We ran PET-OMat-S (machine-learned potential) on wurtzite BAs (space group P63mc) and found that its energy relative to the zinc blende structure is 9.80 meV/atom.

We ran PET-OMat-S (machine-learned potential) on GaP (space group R-3m) and found that its energy relative to the zinc blende structure is 131.9 meV/atom.

We ran PBE+D3(BJ) on ZnSe (space group P4/nmm) and found that its energy relative to the zinc blende structure is 166.8 meV/atom.

When InP (space group P-6m2) is calculated with AM05 (remark: doubtful: it includes the strain energy of another functional's geometry), the energy relative to the zinc blende structure is 370.9 meV/atom.

When rock-salt InN (started as Cmcm) is calculated with PET-OMAD-S (machine-learned potential), the energy relative to the zinc blende structure is 154.4 meV/atom.

When rock-salt CdS (space group Fm-3m) (started as Pmmn) is calculated with rSCAN (remark: doubtful: it includes the strain energy of another functional's geometry), the energy relative to the zinc blende structure is 90.20 meV/atom.

When AlN (space group P-6m2) is calculated with PBE+D3(BJ), the energy relative to the zinc blende structure is 753.8 meV/atom.

We ran EDIP (force field) on moissanite-6H (SiC) (started as P63mc (form 2)) and found that its energy relative to the zinc blende structure is 0.00 meV/atom.

We ran r2SCAN+D4 on CdO (space group P63/mmc) and found that its energy relative to the zinc blende structure is 311.3 meV/atom.

We ran RPBE on wurtzite BeTe (space group P63mc) (remark: doubtful: it includes the strain energy of another functional's geometry) and found that its energy relative to the zinc blende structure is 7.86 meV/atom.

We ran LDA on wurtzite AlSb (space group P63mc) (remark: doubtful: it includes the strain energy of another functional's geometry) and found that its energy relative to the zinc blende structure is 5.96 meV/atom.

When MnN (space group P63mc) is calculated with PBE (remark: doubtful: it includes the strain energy of another functional's geometry), the energy relative to the zinc blende structure is 67.66 meV/atom.

When wurtzite BeS (space group P63mc) is calculated with PET-OMAD-S+D3(BJ) (machine-learned potential), the energy relative to the zinc blende structure is 7.84 meV/atom.

We ran AM05 on rock-salt GaAs (space group Fm-3m) (remark: doubtful: it includes the strain energy of another functional's geometry) and found that its energy relative to the zinc blende structure is 289.3 meV/atom.

When CuI (space group P4/nmm) is calculated with PET-OMat-S+D3(BJ) (machine-learned potential), the energy relative to the zinc blende structure is -12.36 meV/atom.

We ran PBE on wurtzite ZnTe (space group P63mc) and found that its energy relative to the zinc blende structure is 6.28 meV/atom.